Simulation summary

tetragonal C₂₀H₃₆BrCuN₄ (space group I4̄m2)
functional: r2SCAN+rVV10
shear modulus: 4.3 GPa
Young's modulus: 11.4 GPa
Poisson ratio: 0.34
density: 1.26 g/cm³
hydrostatic bulk modulus: 11.4 GPa
universal anisotropy index: 0.51

hexagonal AlZr₄GeC₂ (space group P6̄m2)
functional: r²SCAN
shear modulus: 96.8 GPa
Young's modulus: 236 GPa
Poisson ratio: 0.22
density: 5.98 g/cm³
hydrostatic bulk modulus: 141 GPa
universal anisotropy index: 0.01

monoclinic Au₂SbSe (space group Cm)
functional: r²SCAN
shear modulus: 13.9 GPa
Young's modulus: 36.7 GPa
Poisson ratio: 0.32
density: 10.2 g/cm³
hydrostatic bulk modulus: 27.1 GPa
universal anisotropy index: 5.6

tetragonal ordered Hf₀.₈Ti₀.₂C (space group I4/m)
functional: r²SCAN
shear modulus: 190 GPa
Young's modulus: 453 GPa
Poisson ratio: 0.19
density: 11.3 g/cm³
hydrostatic bulk modulus: 246 GPa
universal anisotropy index: 0.01

tetragonal BiCoLa₂Ca (space group P4/mmm)
functional: r2SCAN+rVV10
shear modulus: 33.2 GPa
Young's modulus: 81.7 GPa
Poisson ratio: 0.23
density: 6.79 g/cm³
hydrostatic bulk modulus: 50.6 GPa
universal anisotropy index: 0.04

trigonal RbSbAs₂O₈ (space group P3̄)
functional: r²SCAN
shear modulus: 22.9 GPa
Young's modulus: 53.5 GPa
Poisson ratio: 0.17
density: 4.18 g/cm³
hydrostatic bulk modulus: 23.4 GPa
universal anisotropy index: 1.5

orthorhombic Rh₂Y₂Si₃ (space group Cmcm)
functional: r²SCAN
shear modulus: 75.8 GPa
Young's modulus: 192 GPa
Poisson ratio: 0.27
density: 6.33 g/cm³
hydrostatic bulk modulus: 137 GPa
universal anisotropy index: 0.17

orthorhombic VCoMg₁₄O₁₆ (space group Pmmm)
functional: r2SCAN+U
shear modulus: 129 GPa
Young's modulus: 308 GPa
Poisson ratio: 0.20
density: 3.91 g/cm³
hydrostatic bulk modulus: 170 GPa
universal anisotropy index: 0.09

triclinic C₇H₉ClN₄O₄S (space group P1̄)
functional: r2SCAN+rVV10
shear modulus: 6.0 GPa
Young's modulus: 16.1 GPa
Poisson ratio: 0.35
density: 1.78 g/cm³
hydrostatic bulk modulus: 16.1 GPa
universal anisotropy index: 4.8

hexagonal BeNaAs (space group P6₃/mmc)
functional: r²SCAN
shear modulus: 37.6 GPa
Young's modulus: 89.4 GPa
Poisson ratio: 0.19
density: 3.17 g/cm³
hydrostatic bulk modulus: 41.1 GPa
universal anisotropy index: 2.2
experiment: density 3.16 g/cm³ (Ni2In type, directly measured density)

tetragonal SnZn₂Rh₄Hf (space group P4/mmm)
functional: r²SCAN
shear modulus: 69.2 GPa
Young's modulus: 186 GPa
Poisson ratio: 0.34
density: 11.6 g/cm³
hydrostatic bulk modulus: 196 GPa
universal anisotropy index: 1.6

orthorhombic IrFe₃ (space group Immm)
functional: r²SCAN
shear modulus: 100 GPa
Young's modulus: 260 GPa
Poisson ratio: 0.30
density: 11.8 g/cm³
hydrostatic bulk modulus: 213 GPa
universal anisotropy index: 0.60

orthorhombic GaMg₁₄Y (space group Amm2)
functional: r²SCAN
shear modulus: 14.8 GPa
Young's modulus: 39.8 GPa
Poisson ratio: 0.34
density: 2.28 g/cm³
hydrostatic bulk modulus: 41.5 GPa
universal anisotropy index: 3.6

SrRuO4 (space group I41/a)
functional: r²SCAN
shear modulus: 27.4 GPa
Young's modulus: 73.2 GPa
Poisson ratio: 0.33
density: 4.80 g/cm³
hydrostatic bulk modulus: 72.6 GPa
universal anisotropy index: 0.92

Pt3Si (space group Pnma)
functional: r²SCAN
shear modulus: 48.6 GPa
Young's modulus: 136 GPa
Poisson ratio: 0.40
density: 17.2 g/cm³
hydrostatic bulk modulus: 218 GPa
universal anisotropy index: 0.22
experiment: density 17.19 g/cm³ (β, CFe3 type)

tetragonal Pt₅Pd₂Zr (space group I4/mmm)
functional: r²SCAN
shear modulus: 70.1 GPa
Young's modulus: 191 GPa
Poisson ratio: 0.36
density: 16.9 g/cm³
hydrostatic bulk modulus: 224 GPa
universal anisotropy index: 1.0